First-principles data

film of cubic Ag(111) on tetragonal AgGaTe2(101) by r²SCAN+rVV10 with HSE06 band edges (remark: this method failed a lab check: a barrier's change between two metals on one substrate) → electron injection barrier 0.499 eV, hole injection barrier 0.560 eV